At the PBEsol level, TaCo<sub>4</sub>Ga<sub>3</sub> (space group #139) shows a net moment of 0.28 μB/atom.
At the PBEsol level, Fe<sub>6</sub>GaGe (space group #123) (+1.5% (001) biaxial strain) shows a net moment of 1.67 μB/atom.
According to PBEsol+SOC, Pd<sub>6</sub>FeAl<sub>2</sub> (space group #69) has a net moment of 0.42 μB/atom.
At the r2SCAN level, CrPd<sub>2</sub> (space group #69) shows a net moment of 0.00 μB/atom.